Calculated properties

KInTe2 (space group I4/mcm), gap: own, wavelength: 589, thickness: 500; r2SCAN+rVV10; theoretical absorption onset relative to the band gap: 0.75 eV; theoretical Kane energy E_P of the lowest direct interband transition: 0.00 eV; spread in the absorption edge across light polarizations: 0.18 eV; α at λ = 589 nm: 1.65 per μm; theoretical maximum solar cell efficiency for a film 500 nm thick: 12.3 %; n(589 nm): 3.43
lithium hexafluoroaurate (space group R-3); HSE; theoretical E_gap: 4.28 eV